When the recoil ejection of SiF from the surface of Si(111), with one F on each top Si atom (kick along the outward normal to the group SiF as a whole, which has 3 Si-Si bonds to the surface and whose Si lies 1.61 Å below the highest atom, 1.15 nm² cell at 0 K) is calculated with r²SCAN (remark: Bader's method divides the host's own bonds unreliably), the initial Bader charge of the Si recoil atom is 0.78 e and the mean Bader charge on the bonded Si neighbors before the kick is 0.06 e.